Simulation summary

formula; symmetry; system; functional; remark; result
Si(100)-(2×1) with two Cl per dimer, one on each dimer atom; -; SiHCl3 adsorbed, surface cell area 1.18 nm²; ωB97M-V//r2SCAN+rVV10; not checked against measurements; molecular adsorption energy (negative if bound) -0.30 eV
N2O adsorbed on bare Ir(111); -; coverage 0.98 per nm², intact; rev-vdW-DF2; at best metastable, as a reacted form is lower in r2SCAN+rVV10; shortest bond from adsorbate N to surface Ir 1.99 Å
BiReO₄ (bismuth rhenium oxide); Cmcm; r2SCAN cell and atomic positions, with b > c > a; r2SCAN; -; mean Fermi velocity 6.60 ×10⁵ m/s
ordered Ga₀.₁₂₅Al₀.₈₇₅N; Cm; substitutional Ta on the Ga site (TaGa), atomically ordered alloy; HSE06; -; emission width at 300 K (hole capture at charge +1) 0.64 eV